DFT (LDA) predicts that Ga2Al2S2Te3Se (space group P1, no. 1) (remark: doubtful: it includes the strain energy of another functional's geometry) has a GaAlSSe2–GaAlSTe2 mixing energy (Cc endmembers as reference) of 10.04 meV per atom.
DFT (LDA) gives Ga2Al2S2TeSe3 (space group P1) (remark: doubtful: it includes the strain energy of another functional's geometry) a GaAlSSe2–GaAlSTe2 mixing energy (Cc endmembers as reference) of 2.880 meV per atom.